DFT results

Cu with 0.15% In, 33 nm grains and Σ5(100) twist boundaries; PBE segregation energy in McLean's isotherm; solute left in the grains: 0.001 at%
Cu(0.22% Y) with Σ5(310) grain boundaries and 60 nm grain size; PBE segregation energy in McLean's isotherm; solute left in the grains: 0.029 at%
Ag(0.15% In) with Σ5(310) grain boundaries and 25 nm grain size; PBE with saddles; solute left in the grains: 0.145 at%; segregation energy: -0.108 eV
Cu(0.4% Nb) with Σ5(310) grain boundaries and 30 nm grain size; PBE segregation energy in McLean's isotherm; solute left in the grains: 0.017 at%